Crystal	System	Method	Remark	Result
bare W(110)	reaction C8H10N* + H2 → PhNMe2 + H* at a full inhibitor layer of N,N-dimethylaniline (bound by PhNMe2 → C8H10N* + ½ H2; 2.0 per nm²), 1.48 nm² cell	optB88-vdW//r2SCAN+rVV10	r2SCAN+rVV10 missed its lab check on layers' densities and losses; other bonds change too	reaction energy (from the separated reactants to the adsorbed products) -1.10 eV; reaction energy (from the separated reactants to the separated products) 1.50 eV; desorption energy of the gaseous product 2.60 eV
pristine Ru(10-10)	reaction Ru(EtCp)2 → Ru(EtCp)* + EtCp* (Ru(EtCp)2 = bis(ethylcyclopentadienyl)ruthenium), 0.92 nm² cell	r2SCAN+rVV10	not checked against measurements; r2SCAN+rVV10's magnetism here may be an artefact	reaction energy (from the separated reactants to the adsorbed products, with the surface annealed) -3.98 eV
clean TiN (100) facet	reaction MoCl5 → MoCl5* (between the inhibitors) at a full inhibitor layer of benzenethiol (bound by PhSH → C6H5S* + ½ H2; 2.8 per nm²), 1.78 nm² cell	r2SCAN+rVV10	not checked against measurements; the inhibitors move aside, over an unknown barrier	reaction energy (from the separated reactants to the adsorbed products) -2.94 eV
hydroxylated monoclinic HfO2(-111), with 2.3 terminal OH and 2.3 bridging OH per nm²	reaction O-H* + Ru(EtCp)2 → O-Ru(EtCp)* + EtCpH (Ru(EtCp)2 = bis(ethylcyclopentadienyl)ruthenium), 1.31 nm² cell	ωB97M-V//r2SCAN+rVV10	not checked against measurements	reaction energy (from the separated reactants to the adsorbed products) 0.59 eV; reaction energy (from the separated reactants to the separated products) 2.15 eV; reaction energy (from the separated reactants to the separated products, with the surface annealed) 1.81 eV; desorption energy of the gaseous product 1.56 eV
bare Cu(111)	reaction Si(NCO)4 → Si(NCO)3* + NCO*, 0.88 nm² cell	RPBE//r2SCAN+rVV10	not checked against measurements	reaction energy (from the separated reactants to the adsorbed products) 1.31 eV
a-WO3 surface (4.1 OH nm⁻²) representing the native oxide of tungsten	reaction O-[C5H13O2Si]* + HfCl4 → O-HfCl3* + [C5H13O2Si]Cl at a full inhibitor layer of trimethoxy(propyl)silane (bound by Si(nPr)(OMe)3 + H* → SiC5H13O2* + CH4O; 2.0 per nm²), less one molecule per cell,, 1.46 nm² cell	rev-vdW-DF2//r2SCAN+rVV10	not checked against measurements; one patch of a glass that a learned potential made	reaction energy (from the separated reactants to the separated products) 0.21 eV
pristine Rh(111)	reaction Hf(NMe2)4 → Hf(NMe2)3* + NMe2* (Hf(NMe2)4 = tetrakis(dimethylamido)hafnium), 0.99 nm² cell	optB88-vdW//r2SCAN+rVV10	not checked against measurements; its electronic state is in doubt; r2SCAN+rVV10's magnetism here may be an artefact	reaction energy (from the separated reactants to the adsorbed products) -2.64 eV
amorphous SiO2 with 4.1×10¹⁴ OH/cm²	reaction [C4H12NSi]* + RuCpEt(CO)2 → [C4H12NSi]Ru(C5H5)Et(CO)* + CO (RuCpEt(CO)2 = dicarbonyl(cyclopentadienyl)(ethyl)ruthenium) at a full inhibitor layer of bis(dimethylamino)dimethylsilane (bound by SiMe2(NMe2)2 + H* → SiC4H12N* + C2H7N; 2.1 per nm²), 1.45 nm² cell	HSE06-D3(BJ)//r2SCAN+rVV10	not checked against measurements; one patch of a glass that a learned potential made; the slab has a lower form	reaction energy (from the separated reactants to the adsorbed products) 0.90 eV; reaction energy (from the separated reactants to the separated products) 1.09 eV
bare NiAl(110)	reaction Ru(dmbd)(CO)3 → Ru(dmbd)(CO)2* + CO* (Ru(dmbd)(CO)3 = tricarbonyl(2,3-dimethylbutadiene)ruthenium), 0.92 nm² cell	RPBE//r2SCAN+rVV10	not checked against measurements	reaction energy (from the separated reactants to the adsorbed products, with the surface annealed) 0.20 eV
bare C54 TiSi2(001) surface	reaction C5H7O2* + H2O → Hacac + OH* at a full inhibitor layer of acetylacetone (enol) (bound by Hacac → C5H7O2* + H*; 2.6 per nm²), 1.57 nm² cell	r2SCAN+rVV10	this method missed its lab check on layers' densities and losses; a structure isn't fully relaxed; the slab has a lower form	reaction energy (from the separated reactants to the adsorbed products) -0.30 eV; desorption energy of the gaseous product 1.62 eV
pristine Mo(110)	reaction [C3H4F3S]* + MoO2Cl2 → Cl* + [C3H4F3S]MoO2Cl at a full inhibitor layer of CF3C2H4SH (bound by CF3C2H4SH → C3H4SF3* + ½ H2; 5.9 per nm²), 1.54 nm² cell	rev-vdW-DF2//r2SCAN+rVV10	not checked against measurements	reaction energy (from the separated reactants to the separated products) 0.80 eV
a-Si3N4 surface bearing 4.3 NH2 groups and 4.3 NH groups per nm²	reaction N-H* + HfCp(NMe2)3 → N-Hf(NMe2)3* + CpH (HfCp(NMe2)3 = (cyclopentadienyl)tris(dimethylamido)hafnium), 1.16 nm² cell	ωB97M-V//r2SCAN+rVV10	not checked against measurements; its edge-sharing tetrahedra may be unusually reactive; one patch of a glass that a learned potential made; the slab has a lower form	reaction energy (from the separated reactants to the adsorbed products) -0.71 eV; reaction energy (from the separated reactants to the separated products) -0.26 eV; desorption energy of the gaseous product 0.45 eV
pristine Pt(111)	reaction HfCp(NMe2)3 → C11H22HfN3* + H* (by C-H scission; HfCp(NMe2)3 = (cyclopentadienyl)tris(dimethylamido)hafnium), 1.07 nm² cell	r2SCAN+rVV10	not checked against measurements; its electronic state is in doubt	reaction energy (from the separated reactants to the adsorbed products, with the surface annealed) -3.73 eV
H-terminated 4H-SiC(0001) (one H per surface Si atom)	reaction Mo(PhEt)2 → Mo(PhEt)* + PhEt (Mo(PhEt)2 = bis(ethylbenzene)molybdenum), 0.98 nm² cell	HSE06-D3(BJ)//r2SCAN+rVV10	not checked against measurements; a structure isn't fully relaxed; on the hexagonally stacked one of this polytype's two terraces	reaction energy (from the separated reactants to the separated products) 0.11 eV
bare tetragonal W2N(001), β-Mo2N-type	reaction Hf(NMe2)4 → Hf(NMe2)3* + NMe2* (Hf(NMe2)4 = tetrakis(dimethylamido)hafnium), 1.46 nm² cell	optB88-vdW//r2SCAN+rVV10	not checked against measurements; its electronic state is in doubt; the slab has a lower form	reaction energy (from the separated reactants to the adsorbed products) -3.86 eV
bare Co(0001)	reaction CoCp(CO)2 → Co(CO)2* + C5H5* (CoCp(CO)2 = dicarbonyl(cyclopentadienyl)cobalt), 0.84 nm² cell	RPBE//r2SCAN+rVV10	not checked against measurements; a structure isn't fully relaxed; other bonds change too	reaction energy (from the separated reactants to the adsorbed products) -0.09 eV